Benchmark for Rb2LiLuCl6 (Fm-3m)

Lattice constant a. Calculations give 10.16 Å with PBEsol and 10.25 Å with r²SCAN. In the lab it is 10.269 Å (elpasolite (cubic K2NaAlF6 type), powder X-ray diffraction).